Computed values

LAK on r²SCAN geometries predicts that an O atom (bonded to 2 In and 2 Zn; 2.97 Å from the defect) at an O vacancy (charge +2; the missing O was bonded to 1 In and 3 Zn; nearest metals In at 2.0 Å, Zn at 2.0 Å, Zn at 2.3 Å, Zn at 3.1 Å and Zn at 3.2 Å) in amorphous InGaZnO4 of low density (4.75 g/cm³) (remark: such values missed their lab check; a learned potential made the glass; the sign means little, as η is near 1) has a ¹⁷O quadrupole coupling constant (C_Q) of 2.48 MHz.